Experimentally, unstrained TiO2 (anatase, I41/amd) has a band gap of 3.2 eV (bulk). Within hybrid DFT (HSE06), anatase TiO2 (space group I41/amd) (uniaxially strained by -0.5% along [100]) is found to have a computed E_gap of 3.75 eV.
An isolated sheet of As2Se3 (isotropic in-plane strain of +1.2%) was studied in rev-vdW-DF2, where its computed E_gap equals 0.54 eV.
Within SCAN, monoclinic NiAgCu2 (space group P2/m) ((100) biaxial strain, ε = -1%) is found to have a computed E_gap of 0.00 eV.
rhombohedral Hg3ZnSe2Te2 (space group R3m) was studied in SCAN, where its computed E_gap equals 0.00 eV.
Within HSE12s, orthorhombic MnFe2CoNi (space group Fmm2) (uniaxially strained by +2% along [010]) is found to have a computed E_gap of 0.00 eV.
Within WC, Mg3Hg2STe4 (space group R3m) (+3% uniaxial strain along [1-100]) is found to have a computed E_gap of 0.41 eV.
Sn8Si7C (space group R3m) (at 4 GPa) was studied in hybrid DFT (HSE06), where its computed E_gap equals 0.00 eV.
monoclinic Ni3Ag6InSb (space group Cm) (uniaxially strained by +1% along [010]) was studied in hybrid DFT (HSE06), where its computed E_gap equals 0.00 eV.
orthorhombic Hf2SnGeO8 (space group Cmmm) was studied in WC, where its computed E_gap equals 1.97 eV.
monoclinic PdAu2F5 (space group C2/m) (uniaxially strained by +2% along [100]) was studied in PBEsol+DMFT, where its computed E_gap equals 0.00 eV.
trigonal In8P3Sb5 (space group P3m1) was studied in HSE12s, where its computed E_gap equals 0.00 eV.
antifluorite Rb2O (space group Fm-3m) was studied in evGW@r²SCAN, where its computed E_gap equals 3.53 eV.
rhombohedral YAuO3 (space group R-3c) was studied in DFT (PBEsol), where its computed E_gap equals 0.00 eV.
H6SeSBr2 (space group R3m) (+1% biaxial strain in the (0001) plane, other dimensions held) was studied in sX-LDA, where its computed E_gap equals 4.91 eV.
Within DFT (r2SCAN), tetragonal MnCu2NiTe4 (space group P-42m) is found to have a computed E_gap of 0.00 eV.
wurtzite GeC (space group P63mc) ((0001) biaxial strain, ε = -0.75%) was studied in GFN1-xTB (tight binding), where its computed E_gap equals 3.06 eV.
Within hybrid DFT (HSE06), monoclinic MgMn3Hg2Te6 (space group C2) (at the lattice parameters of MgCd3Hg2Te6) is found to have a computed E_gap of 1.22 eV.
Within DFT (r2SCAN), tetragonal Ti2Zr2O (space group P4/mmm) ((110) biaxial strain, ε = -0.8%) is found to have a computed E_gap of 0.00 eV.
Ir3Zn4 (space group R-3m) was studied in WC, where its computed E_gap equals 0.00 eV.
Within vdW-DF-cx, an isolated sheet of SnMgSSe is found to have a computed E_gap of 1.55 eV.
tetragonal ScInAl2N4 (space group P4/mmm) was studied in HSEsol, where its computed E_gap equals 2.59 eV.
Within HISS, tetragonal Ca2Ir4InGe3 (space group P-4m2) (uniaxially strained by -2.4% along [001]) is found to have a computed E_gap of 0.00 eV.
Within DFT (PBEsol), trigonal AlGaN2 (space group P3m1) is found to have a computed E_gap of 2.02 eV.
Within DFT-LDA, tetragonal KAuSe (space group P4/nmm) is found to have a computed E_gap of 0.00 eV.
hexagonal HfNi6Ge6 (space group P6/mmm) ((0001) biaxial strain, ε = -1.5%) was studied in DFT (r2SCAN), where its computed E_gap equals 0.00 eV.
Within TM, Lu4Sn3GeO14 (space group R-3m) is found to have a computed E_gap of 3.01 eV.
Within B3PW91, rhombohedral HgPbSTe (space group R3m) is found to have a computed E_gap of 0.83 eV.
Within MS-PBEl, monoclinic In2BiSb (space group P21/m) is found to have a computed E_gap of 0.00 eV.
Measurements on unstrained MgSe (zinc blende, F-43m) find a band gap of 4.05 eV (300 K). wurtzite MgSe (space group P63mc) (-1.5% uniaxial strain along [1-100]) was studied in DFT (PBEsol), where its computed E_gap equals 2.57 eV.
Within Hartree-Fock, monoclinic In5N3As2 (space group C2) is found to have a computed E_gap of 5.72 eV.
tetragonal Co5Cu2Al7 (space group P4/mmm) was studied in DFT (r2SCAN), where its computed E_gap equals 0.00 eV.
Within DFT (PBEsol), tetragonal Cu5In2Sn (space group I4/mmm) (at the lattice parameters of Ag5In2Sn) is found to have a computed E_gap of 0.00 eV.